Computed values

compound & symmetry & case & functional & remark & result & measured \\
\hline
FeNi$_{3}$ & I4/mmm & neutral nickel vacancy defect (site 2 of 2), supercell of 32 atoms & LAK & - & density of states N(E) averaged over approximately E$_{F}$ ± 0.4 eV 0.601 states/eV per atom; spin polarisation of the electronic states near the Fermi level -63.04 %; maximum site-projected spin moment 3.207 μ_B & - \\
ZrHf$_{4}$Se$_{9}$Te & P3m1 & - & PBE+D3(BJ) & doubtful & density of states N(E) averaged over approximately E$_{F}$ ± 0.4 eV 0.137 states/eV per atom & - \\
Lu2NbVO8 & I-4 & - & PBEsol & - & a-axis length 5.047 Å; cell length c 10.83 Å & - \\
Ba5Al5Pb & P-6m2 & Sr substituting for Ba (5-fold site), 1 in 15 & vdW-DF-cx & doubtful: it includes the strain energy of another functional's geometry & ΔE$_{sub}$ -0.08 eV & - \\
CoVSi (100) & Pnma & 11.8-Å-thick slab & PBEsol & - & surface energy γ 3.48 J m-2 & - \\
PtWS$_{3}$Te & P3m1 & neutral platinum interstitial, relative to the pure elements, supercell of 24 atoms & r2SCAN+rVV10 & doubtful: it includes the strain energy of another functional's geometry & E$_{form}$ 0.22 eV & - \\
Ni$_{2}$Co$_{3}$Ir (10$\bar{1}$0) & P$\bar{3}$m1 & 8.8-Å-thick slab & PBEsol & - & total magnetic moment per atom 1.12 Bohr magnetons per atom & - \\
α-elemental terbium (0001) & - & 5.6-Å-thick slab & PBEsol & - & work function 3.42 eV & Tb (hcp, P63/mmc): work function 3.09 eV (photoelectric) \\
NaRbClI (110) & P4mm & 12.9-Å-thick slab & SCAN & - & EA 1.54 eV & - \\
MnCoPd2 & Pmmm & (110) surface, 8.9 Å film & PET-OMat-S (machine-learned potential) & - & surface energy γ 1.43 J m-2 & - \\
Cu$_{3}$Pd$_{2}$ (10$\bar{1}$1) & R$\bar{3}$m & 7.0-Å-thick slab & PET-OMat-S (machine-learned potential) & - & surface energy γ 1.55 J m-2 & - \\
HfO2 & P42/nmc & (100) surface, 3.6 Å film & PBE & - & EA 2.11 eV & HfO2 (phase not stated): electron affinity 2.5 eV \\